crystal, symmetry, theory, remark, result
D019 Fe3Ga, P63/mmc, r2SCAN meta-GGA, has imaginary modes, frequency of the most unstable phonon mode -27 cm^-1; max. phonon frequency 305 cm^-1
Bi3ScO6, P21/c, r2SCAN meta-GGA, has imaginary modes, frequency of the most unstable phonon mode -27 cm^-1; max. phonon frequency 596 cm^-1; highest Γ-point LO phonon wavenumber 596 cm^-1
GeScSe3, Cmc2_1, r2SCAN+rVV10, has imaginary modes, frequency of the most unstable phonon mode -11 cm^-1; max. phonon frequency 285 cm^-1
AgLa7Mn8O24, Pm-3m, r2SCAN+U, has imaginary modes, frequency of the most unstable phonon mode -164 cm^-1
F6KRb2Rh, Fm-3m, r2SCAN meta-GGA, has imaginary modes, frequency of the most unstable phonon mode -53 cm^-1; max. phonon frequency 579 cm^-1; highest Γ-point LO phonon wavenumber 579 cm^-1
SrCu2F11, I4/mcm, r2SCAN meta-GGA, has imaginary modes, frequency of the most unstable phonon mode -290 cm^-1
AgCoO8Se2, C2/m, r2SCAN+U, has imaginary modes, frequency of the most unstable phonon mode -36 cm^-1; max. phonon frequency 918 cm^-1; highest Γ-point LO phonon wavenumber 918 cm^-1
BaGaO8P2, C2/m, r2SCAN meta-GGA, has imaginary modes, frequency of the most unstable phonon mode -55 cm^-1
O5SZn2, C2/m, r2SCAN meta-GGA, has imaginary modes, frequency of the most unstable phonon mode -50 cm^-1; max. phonon frequency 1283 cm^-1; highest Γ-point LO phonon wavenumber 1282 cm^-1
O12S3ZnZr, R3c, r2SCAN meta-GGA, has imaginary modes, frequency of the most unstable phonon mode -53 cm^-1; max. phonon frequency 1362 cm^-1
WSe2, P-6m2, r2SCAN+rVV10, has imaginary modes, frequency of the most unstable phonon mode -8 cm^-1; max. phonon frequency 310 cm^-1
Ag3F7Sn, Cm, r2SCAN meta-GGA, has imaginary modes, frequency of the most unstable phonon mode -21 cm^-1; max. phonon frequency 571 cm^-1; highest Γ-point LO phonon wavenumber 571 cm^-1
F6K2Zr, Cmcm, r2SCAN meta-GGA, has imaginary modes, frequency of the most unstable phonon mode -36 cm^-1; max. phonon frequency 565 cm^-1; highest Γ-point LO phonon wavenumber 564 cm^-1
IO5Rb3, Cmcm, r2SCAN meta-GGA, has imaginary modes, frequency of the most unstable phonon mode -31 cm^-1; max. phonon frequency 781 cm^-1; highest Γ-point LO phonon wavenumber 781 cm^-1
Hf(BH4)4, P-43m, r2SCAN+rVV10, has imaginary modes, frequency of the most unstable phonon mode -208 cm^-1; max. phonon frequency 2693 cm^-1
Br6K2Os, I4/mmm, r2SCAN+rVV10, has imaginary modes, frequency of the most unstable phonon mode -29 cm^-1; max. phonon frequency 246 cm^-1; highest Γ-point LO phonon wavenumber 246 cm^-1
rock-salt HgTe, Fm-3m, r2SCAN+rVV10, has imaginary modes, frequency of the most unstable phonon mode -19 cm^-1; max. phonon frequency 131 cm^-1
MoO8ScSr4, P2/m, r2SCAN+U, has imaginary modes, frequency of the most unstable phonon mode -432 cm^-1; max. phonon frequency 853 cm^-1
Li2CaTa2O7, Cmcm, r2SCAN meta-GGA, has imaginary modes, frequency of the most unstable phonon mode -99 cm^-1; max. phonon frequency 932 cm^-1; highest Γ-point LO phonon wavenumber 932 cm^-1
AlF4Na, Cmcm, r2SCAN meta-GGA, has imaginary modes, frequency of the most unstable phonon mode -41 cm^-1; max. phonon frequency 752 cm^-1; highest Γ-point LO phonon wavenumber 752 cm^-1
Na2(H2SeO3)(SeO4)·H2O, Cmc2_1, r2SCAN meta-GGA, has imaginary modes, frequency of the most unstable phonon mode -90 cm^-1; max. phonon frequency 3778 cm^-1; highest Γ-point LO phonon wavenumber 3778 cm^-1
In2Sn2Te5, C2/m, r2SCAN+rVV10, has imaginary modes, frequency of the most unstable phonon mode -12 cm^-1
Cl2O2W, Pmc2_1, r2SCAN+rVV10, has imaginary modes, frequency of the most unstable phonon mode -52 cm^-1; max. phonon frequency 1047 cm^-1
Au2Ti, I4/mmm, r2SCAN meta-GGA, has imaginary modes, frequency of the most unstable phonon mode -29 cm^-1; max. phonon frequency 251 cm^-1
Cu2F2SeSr2Te, P4mm, r2SCAN meta-GGA, has imaginary modes, frequency of the most unstable phonon mode -18 cm^-1; max. phonon frequency 367 cm^-1; highest Γ-point LO phonon wavenumber 367 cm^-1
CaHfO3, I4/mcm, r2SCAN meta-GGA, has imaginary modes, frequency of the most unstable phonon mode -168 cm^-1; max. phonon frequency 851 cm^-1
Ag2CaS4Si, I222, r2SCAN meta-GGA, has imaginary modes, frequency of the most unstable phonon mode -56 cm^-1; max. phonon frequency 534 cm^-1; highest Γ-point LO phonon wavenumber 534 cm^-1
CaF6Sn, Fm-3m, r2SCAN meta-GGA, has imaginary modes, frequency of the most unstable phonon mode -23 cm^-1; max. phonon frequency 643 cm^-1; highest Γ-point LO phonon wavenumber 643 cm^-1
Al2Ba3HfO8, P-3m1, r2SCAN meta-GGA, has imaginary modes, frequency of the most unstable phonon mode -95 cm^-1; max. phonon frequency 938 cm^-1; highest Γ-point LO phonon wavenumber 936 cm^-1
hexagonal BiK3, P6_3/mmc, r2SCAN+rVV10, has imaginary modes, frequency of the most unstable phonon mode -16 cm^-1; max. phonon frequency 141 cm^-1; highest Γ-point LO phonon wavenumber 133 cm^-1
BaSF6, C2, r2SCAN meta-GGA, has imaginary modes, frequency of the most unstable phonon mode -60 cm^-1; max. phonon frequency 804 cm^-1; highest Γ-point LO phonon wavenumber 804 cm^-1
IrO7Y3, Cmcm, r2SCAN meta-GGA, has imaginary modes, frequency of the most unstable phonon mode -76 cm^-1; max. phonon frequency 745 cm^-1